First-principles data

silver(II) sulphate (AgSO4) (P-1) by r2SCAN shifted to the HSE06 gap → real part of the refractive index at 589 nm with the electric field 55° off the b axis 2.18, refractive index at 589 nm at 27° to the c axis 3.25, real part of the refractive index at 589 nm with the electric field 43° off the b axis 7.05
AcFe2O8Pa (I-4m2) by r2SCAN+U shifted to the HSE06 gap → ordinary refractive index at 589 nm 2.47, refractive index along the c axis at 589 nm 2.72
Ba2O6PuTa (C2/m) by r2SCAN shifted to the HSE06 gap → real part of the refractive index at 589 nm with the electric field 37° off the b axis 2.18, index of refraction at 51° to the a-axis for a wavelength of 589 nm 2.27, refractive index at 589 nm at 38° to the c axis 2.30
ThCr2Si2-type Co2Se2Tl by r2SCAN shifted to the HSE06 gap → ordinary refractive index at 589 nm 4.08, refractive index along the c axis at 589 nm 3.50
K2Cd2Ge2O7 (P-31m) by r2SCAN shifted to the HSE06 gap → ordinary refractive index at 589 nm 1.85, refractive index along the c axis at 589 nm 1.81
C10H14 (P2_1/c) by r2SCAN+rVV10 shifted to the HSE06 gap → index of refraction at 46° to the a-axis for a wavelength of 589 nm 1.57, refractive index along the b axis at 589 nm 1.80, refractive index at 589 nm at 10° to the c axis 1.98
BaCu2S4Ti (I222) by r2SCAN shifted to the HSE06 gap → index of refraction along a at a wavelength of 589 nm 2.87, refractive index along the b axis at 589 nm 2.90, refractive index along the c axis at 589 nm 2.87
Mo4O15Y2 (P2_1/c) by r2SCAN shifted to the HSE06 gap → refractive index at 589 nm at 45° to the c axis 1.98, refractive index along the b axis at 589 nm 2.04, index of refraction at 30° to the a-axis for a wavelength of 589 nm 2.04
AuSe2Y (P-42_1m) by r2SCAN shifted to the HSE06 gap → ordinary refractive index at 589 nm 3.53, refractive index along the c axis at 589 nm 3.35
LiPaPbS4 (Imma) by r2SCAN+rVV10 shifted to the HSE06 gap → index of refraction along a at a wavelength of 589 nm 2.51, refractive index along the b axis at 589 nm 2.74, refractive index along the c axis at 589 nm 2.76
C9H3BCl4F2N2 (P-1) by r2SCAN+rVV10 shifted to the HSE06 gap → index of refraction at 64° to the a-axis for a wavelength of 589 nm 1.58, real part of the refractive index at 589 nm with the electric field 25° off the b axis 2.12, refractive index at 589 nm at 44° to the c axis 4.58
K2O6OsRb3 (C2/m) by r2SCAN shifted to the HSE06 gap → index of refraction at 36° to the a-axis for a wavelength of 589 nm 1.39, real part of the refractive index at 589 nm with the electric field 46° off the b axis 1.75, index of refraction at 54° to the a-axis for a wavelength of 589 nm 1.88